{"compound": "Si(110), with one H on each top Si atom, after adsorbing 3.2 HF per nm²", "system": "removal of one surface atom as SiF2(g), 1.25 nm² cell", "method": "RPBE//r2SCAN+rVV10", "remark": "not checked against measurements; a rebuilt layer, which a real surface needn't reach; an upper bound", "removal energy of the most easily removed site found, with surface species providing any ligands [eV]": 1.42}
{"compound": "bixbyite diindium trioxide", "space_group": "Ia-3", "system": "substitutional sodium on the indium site (NaIn), charge -1, spin 1/2, on the In site with 6 O at a mean 2.18 Å, about C1 symmetry, nucleus: In with 6 O at 2.13 to 2.25 Å, 2.22 Å from the atom with the most spin", "method": "HSE06", "remark": "this charge is never the stable one", "indium-115 quadrupole coupling constant eQV_zz/h [MHz]": 190, "EFG asymmetry parameter η": 0.77, "Voronoi spin population of the atom [electrons]": -0.007, "site-projected net spin of s character (PAW sphere) [electrons]": -0.003, "Np↑ − Np↓ in the atom's PAW sphere [electrons]": -0.006, "atomic d spin population ρd (PAW sphere) [electrons]": -0.001}
{"compound": "the gas-phase dissociative ionization e⁻ + InMe3(C2H4) → InMe2(C2H4)⁺ + CH3 + 2 e⁻", "method": "B2GP-PLYP-D3(BJ)//ωB97X-D3(BJ)", "remark": "not checked against measurements", "0 K thermochemical limit for the reaction [eV]": 8.05}
{"compound": "first transition state in the aqueous cleavage of the Si-N bond of Si(NH2)2F-NHSiH3 (a cluster model of silicon nitride) by water", "system": "2 further explicit waters, in pure water, associative path; at this point: Si-O forms", "method": "B3LYP-D4/C-PCM", "distance between the central Si and the leaving N [Å]": 1.721, "abs(ν_imag) [cm^-1]": 81, "silicon–oxygen separation along the forming bond [Å]": 2.455, "angle between the forming bond and the leaving-group bond [°]": 81}
{"compound": "Langmuir–Hinshelwood step H2O* + F* → HF* + OH* on the (111) surface of Ir precovered with 13.6 F per nm²", "system": "supercell area of 1.03 nm²", "method": "harmonic transition-state theory on optB88-vdW//rev-vdW-DF2", "remark": "the same calculation in rev-vdW-DF2 missed its lab check on clean surfaces' barriers; the barrier may be too low, as DFT didn't follow the whole path; may be too fast, as any rise to the separated fragments isn't counted", "log10(kf/s⁻¹) at 200 °C, per site at unit coverages": 7.3, "log10(kf/s⁻¹) at 300 °C, per site at unit coverages": 8.4, "log10(kf/s⁻¹) at 400 °C, per site at unit coverages": 9.1}
{"compound": "a Mo vacancy near the interface of h-BN on monolayer MoS2", "system": "3.1 Å into the monolayer MoS2 from interface 2, at a site bonded to 6 S", "method": "HSE06+D3(BJ)", "remark": "one site in one model; the carrier is trapped on other atoms nearby; this method missed its lab check", "one third of the trace of the 95Mo hyperfine tensor A, atom with the most spin, charge state +1 [MHz]": 40.1}
{"compound": "amorphous InGaZnO4", "system": "O atom (bonded to 2 In, 1 Ga and 1 Zn; to 1 In, 1 Ga and 1 Zn without the defect; 2.61 Å from the defect) at an O vacancy holding one H (charge +1; as H on metal; the missing O was bonded to 2 In and 1 Zn; nearest metals In at 2.1 Å, In at 2.1 Å, Zn at 2.3 Å, Ga at 2.9 Å and Zn at 3.1 Å)", "method": "HSE06 on r2SCAN geometries", "remark": "such values missed their lab check; a learned potential made the glass; the structure isn't a minimum in HSE06", "¹⁷O QCC (C_Q) [MHz]": 2.49}
{"compound": "gas-phase reaction N2O → N2 + O", "method": "a collision-limit estimate on ωB97M(2)//PBE0-D3(BJ) with Lindemann falloff", "remark": "not checked against measurements; the products need a change of spin", "upper bound on the rate constant as log10(k/s⁻¹), 300 °C, 100 Pa N2": -5.5}
{"compound": "wurtzite GaN", "space_group": "P6₃mc, hexagonal", "system": "substitutional technetium impurity at the gallium site, ground-state structure at each charge state q", "method": "DD-r2SCAN", "remark": "not checked against measurements", "(0/+1) donor level above the valence band [eV]": 2.63, "pressure coefficient of ε(+1/0) − EV [meV/GPa]": 2, "pressure coefficient of EC − ε(+1/0) [meV/GPa]": 35}
{"compound": "the reaction HCHO* → HCO* + H* on Ni-terminated δ-Ni2Si(100) (axes b < a < c)", "method": "harmonic transition-state theory on rev-vdW-DF2", "remark": "this method missed its lab check on barriers", "log10(kf/s⁻¹) at 200 °C": 11.1, "log10(kf/s⁻¹) at 300 °C": 11.4, "log10(kf/s⁻¹) at 400 °C": 11.7, "common logarithm of the rate constant of the back reaction in s⁻¹ per site, at 300 °C and unit coverages": 9.3, "log10 of the reaction probability per incident gas molecule at 300 °C": 0.0}
{"compound": "atomic I adlayer on Hf/N-terminated HfN(100)", "system": "supercell area of 1.03 nm²", "method": "rev-vdW-DF2", "remark": "the program warned about an electronic state", "surface work function at 1.0 adsorbates/nm² [eV]": 3.80, "average net Bader charge on each adsorbate at 1.0 nm^-2 [e]": -0.68, "surface work function at 1.9 adsorbates/nm² [eV]": 4.26, "average net Bader charge on each adsorbate at 1.9 nm^-2 [e]": -0.64, "surface work function at 2.9 adsorbates/nm² [eV]": 4.64, "average net Bader charge on each adsorbate at 2.9 nm^-2 [e]": -0.60}
{"compound": "alpha-quartz silicon(IV) oxide", "system": "gold interstitial (Au_i), charge 0, spin 1/2, about C1 symmetry, nucleus: O with 2 Si at 1.61 to 1.71 Å, 2.51 Å from the atom with the most spin", "method": "r2SCAN on HSE06 geometries", "remark": "this charge is never the stable one", "¹⁷O quadrupolar coupling constant CQ [MHz]": -4.53, "Voronoi spin population of the atom [electrons]": 0.153}
{"compound": "reactant complex of the gas-phase ligand exchange Ir(C2H4)2Cp + Al(CH3)3 → Ir(C2H4)2(CH3) + Al(CH3)2Cp", "system": "calculated as a singlet", "method": "ωB97X-D3(BJ)", "r_Ir–C (bond cleaved in the reaction) [Å]": 2.21, "MBO of the Ir–C bond that breaks in the reaction": 2.09, "r_Al–C (bond cleaved in the reaction) [Å]": 1.99, "MBO of the Al–C bond that breaks in the reaction": 1.04, "iridium–carbon distance for the bond that the reaction forms [Å]": 3.78, "iridium-carbon bond order from Mayer analysis for the bond that the reaction forms": 0.00}
{"compound": "gas-phase dissociative electron attachment e⁻ + CH3CO → CH2=C=O + H⁻", "system": "parent molecule: acetyl radical", "method": "PBE0-D3(BJ)//ωB97X-D3(BJ)", "remark": "not checked against measurements", "0 K thermochemical limit for the reaction [eV]": 1.20}
{"compound": "the (101) surface of monoclinic (P21/c) ZrO2", "system": "bare, lowest termination found", "method": "r2SCAN+rVV10", "remark": "not checked against measurements", "surface energy [J/m²]": 1.94}
{"compound": "L12 Al3Zr", "space_group": "Pm-3m", "system": "r2SCAN structure", "method": "r2SCAN+SOC + Boltzmann transport with a constant mean free path", "remark": "not checked against measurements", "orbital MR (B ⊥ I, Bλ = 100 T nm, three-axis average) [%]": 1.0, "orbital MR (B ⊥ I, Bλ = 1000 T nm, three-axis average) [%]": 32, "orbital Δρ∥/ρ0 averaged over three axes at Bℓ = 100 T·nm [%]": 0.56, "orbital Δρ∥/ρ0 averaged over three axes at Bℓ = 1000 T·nm [%]": 12}
{"compound": "the gas-phase dissociative electron attachment e⁻ + Pt(OH) → Pt + OH⁻", "method": "B2GP-PLYP-D3(BJ)//ωB97X-D3(BJ)", "remark": "not checked against measurements; a ground state's spin is unsure", "0 K thermochemical limit for the reaction [eV]": 1.25}
{"compound": "reaction Si(CH3)2(N(C(CH3)(NCH3))(CH3))* → Me-amd* + Si(CH3)2* on Ni(111)", "system": "Me-amd: N,N'-dimethylacetamidinate", "method": "RPBE//rev-vdW-DF2", "remark": "not checked against measurements", "reaction energy relative to isolated adsorbed species, without coadsorbate interactions [eV]": -0.20}
{"compound": "molybdenum", "system": "relaxed using the r2SCAN functional", "method": "r2SCAN + Boltzmann transport with a constant mean free path", "remark": "not checked against measurements", "orbital MR (B ⊥ I, Bλ = 100 T nm, three-axis average) [%]": 0.68, "orbital MR (B ⊥ I, Bλ = 1000 T nm, three-axis average) [%]": 26, "orbital Δρ∥/ρ0 averaged over three axes at Bℓ = 100 T·nm [%]": 0.056, "orbital Δρ∥/ρ0 averaged over three axes at Bℓ = 1000 T·nm [%]": 1.3}
{"compound": "Al at the coincidence interface of Rh(111) with Si-terminated 3C-SiC(111)", "system": "one solute atom per 0.75 nm², matched at 4:3 surface cells, rotated by 30°, SiC strained by 0.7% and 0.7%", "method": "RPBE", "remark": "the same calculation in r2SCAN missed its lab check; an idealized interface, with no sites tried inside the SiC; the conductor would break within itself first; includes a transfer of charge that parted faces wouldn't have", "Rice-Wang change in cleavage work per impurity atom (negative when embrittling), impurity left on the SiC side of the cleaved interface [eV]": 0.57}
{"compound": "two-atom system of uncharged B and Mn in free space", "system": "lowest-energy state found, zero impact parameter, as a function of c.m. collision energy", "method": "scalar-relativistic MP2", "remark": "not checked against measurements; less sure, as one determinant describes the pair poorly", "turning-point distance for a collision energy of 30 eV [Å]": 0.895}
{"compound": "reaction Al(CH3CH(CH2)CH3)3* → Al(CH3CH(CH2)CH3)2* + CH3CH(CH2)CH3* on Al-terminated RuAl(100)", "method": "rev-vdW-DF2", "remark": "this method puts whole depositions too far uphill", "reaction energy relative to isolated adsorbed species, without coadsorbate interactions [eV]": -0.04}
{"compound": "the reaction Al(C2H5)2* + TaCl5* → Al(C2H5)2Cl* + TaCl4* on Al-terminated Al3Ta(110)", "method": "harmonic transition-state theory on optB88-vdW//rev-vdW-DF2", "remark": "the same calculation in rev-vdW-DF2 missed its lab check on barriers", "log10(kf/s⁻¹) at 200 °C, per site at unit coverages": 11.1, "log10(kf/s⁻¹) at 300 °C, per site at unit coverages": 11.1, "log10(kf/s⁻¹) at 400 °C, per site at unit coverages": 11.1}
{"compound": "reaction Ru(PhEt)(chd)* + O* → Ru(PhEt)* + cyclo[CH(O)CH2CH2CHCHCH]* on Ru(0001)", "system": "PhEt: ethylbenzene, chd: 1,3-cyclohexadiene", "method": "harmonic transition-state theory on optB88-vdW//rev-vdW-DF2", "remark": "the same calculation in rev-vdW-DF2 missed its lab check on barriers; the path may rise further; only an estimate, as no saddle converged", "log10(kf/s⁻¹) at 200 °C, per site at unit coverages": 2.0, "log10(kf/s⁻¹) at 300 °C, per site at unit coverages": 3.8, "log10(kf/s⁻¹) at 400 °C, per site at unit coverages": 5.1, "common logarithm of the rate constant of the back reaction in s⁻¹ per site, at 300 °C and unit coverages": -8.5}
{"compound": "gaseous IrCl(CO)3⁻", "system": "doublet, anion of: tricarbonylchloroiridium", "method": "ωB97X-D3(BJ)", "d(Ir–Cl) [Å]": 2.409, "distance from the Ir centre to the nearest ligand C atom [Å]": 1.835, "longest center-to-ligand Ir–C distance [Å]": 1.920, "min ∠C-Ir-C [°]": 93, "widest C–Ir–C angle [°]": 168, "C-Ir-Cl bond angle (min.) [°]": 88}
{"compound": "gas-phase reaction SiF2(CH3)2 → C2H6 + SiF2", "method": "PBE0-D3(BJ)", "remark": "not checked against measurements", "ΔH_298K of reaction [kJ/mol]": 218.8, "ΔS at 298 K and 1 bar [J/(mol K)]": 147}
{"compound": "an isolated pair of neutral Mg and K atoms", "system": "lowest electronic state found, relative to the separate atoms", "method": "scalar-relativistic r2SCAN", "remark": "not checked against measurements", "interaction energy ΔE_int at 0.125 Å [eV]": 11412.7, "interaction energy ΔE_int at 0.15 Å [eV]": 8342.7, "interaction energy ΔE_int at 0.2 Å [eV]": 4829.6, "interaction energy ΔE_int at 0.25 Å [eV]": 3033.4, "interaction energy ΔE_int at 0.3 Å [eV]": 2046.8, "interaction energy ΔE_int at 0.35 Å [eV]": 1469.9}
{"compound": "fluorine-terminated m-ZrO2(-111) with a F surface density of 18.0 nm⁻²", "system": "reaction Zr* + 4 F* + 3 C2H6(g) → Zr vacancy + ZrF(C2H5)3(g) + 3 HF(g) at a top Zr atom (originally bonded to already come out onto the surface, 6.4 Å from its site, and has 6 F), 1.33 nm² supercell with the surface rebuilt", "method": "RPBE//r2SCAN+rVV10", "remark": "r2SCAN+rVV10 missed its lab check on which materials etch; the surface has many rebuilt forms, and lower ones may exist; the surface is metastable, as it has a lower form", "ΔE_overall per atom removed [eV]": 8.58}
{"compound": "AlH2(N(CH3)2) adsorbed on Al-terminated γ-TiAl(110)", "method": "rev-vdW-DF2", "remark": "this method missed its lab check", "binding energy to the surface (negative if bound) [eV]": -2.27, "formation energy (reference phases: Al(s), CH4(g), NH3(g), H2(g)) [eV]": 0.10}
{"compound": "amorphous ternary oxide containing gallium and zinc in a mole ratio of 1 to 5", "system": "H atom (neighbours Zn at 1.62 Å (which has 2 O), Zn at 1.75 Å (3 O); nearest O at 2.81 and 2.97 Å) at an O vacancy holding two H (charge 0; as two H on metals; the missing O was bonded to 4 Zn; nearest metals Zn at 1.7 Å, Zn at 1.8 Å, Zn at 2.8 Å, Zn at 2.9 Å and Zn at 3.7 Å)", "method": "HSE06 on r2SCAN geometries", "remark": "such values missed their lab check, which had only other elements; a learned potential made the glass", "NQCC C_Q for ²H [MHz]": 0.089, "EFG asymmetry parameter η": 0.04}
{"compound": "monoclinic (P21/c) ZrO2 with Pb on 9.38% of the cation sites and compensating vacancies on 4.69% of the O sites", "system": "stress-free, one quasi-random Zr29Pb3O61 cell", "method": "LDA", "remark": "not checked against measurements", "shortest cell edge in the pseudocubic setting [Å]": 5.037, "intermediate edge length of the pseudocubic cell [Å]": 5.230, "longest edge of the pseudocubic cell [Å]": 5.241}
{"compound": "O3≡Si• dangling bond near the SiO2/Si0.75Ge0.25(001) interface, with the Si0.75Ge0.25 pseudomorphically strained to Si", "system": "3.6 Å into the amorphous SiO2 from interface 2, total charge 0, reaction: Si-Cl + H2O → Si-OH + HCl", "method": "HISS", "remark": "one path at one site in one model; not checked against measurements", "activation energy for the reverse reaction, Ea,r [eV]": 1.45}